DFT results

crystal  symmetry  method  result
cesium thallium zinc bromide CsTl₂ZnBr₅  I4/mcm  r2SCAN+rVV10 shifted to the HSE06 gap  n(E ⊥ c) at 589 nm 2.11; c-axis refractive index at 589 nm 2.07
C₁₆H₁₄Cl₂O₃  P2₁  r2SCAN+rVV10 shifted to the HSE06 gap  n (λ = 589 nm, E at 12° to a) 1.65; refractive index along the b axis at 589 nm 1.94; 589 nm refractive index for polarization 13° off the c-axis 2.10